PBEsol on r2SCAN+rVV10 geometries gives a free-standing HfO₂ slab (parent phase: polar orthorhombic Pca21, orientation: (001), cation layers: 4) (Ps along c, 1 × (OH⁻ on the + face, H⁺ on the − face) adsorbed per cell of area 26 Å²) (remark: not checked against measurements; rough, as the bare film leaves this phase) an energy change from the bare film (per pair of charges put on the faces, taking up H2O, negative if favorable) of -1.236 eV.
PBEsol on r2SCAN+rVV10 geometries gives a free-standing ZrO₂ slab (parent phase: polar orthorhombic Pca21, orientation: (011), cation layers: 8) (polarization along c, H₂O adsorbed on both sides, 1 per side per 38 Å² surface cell) (remark: the same calculation in r2SCAN+rVV10 missed its lab check; includes the effect of the field from its faces' net charge; it may have no barrier to the lower form; rough, as the bare film leaves this phase; only metastable) an energy change from the bare film (per H2O taken up, negative if favorable) of -0.809 eV.